DFT results

TaB2 in P6/mmm, Li on Ta's site by r2SCAN meta-GGA -> Bader charge of Li 0.88 e, magnetic moment of Li 0 μB, relaxation volume -2.6 Å³, shortest Li-B distance 2.39 Å, shortest Li-Ta distance 3.08 Å
MoP in P-6m2, Li on Mo's site by r2SCAN meta-GGA -> Bader charge of Li 0.86 e, magnetic moment of Li 0 μB, relaxation volume 1.5 Å³, shortest Li-P distance 2.49 Å, shortest Li-Mo distance 3.16 Å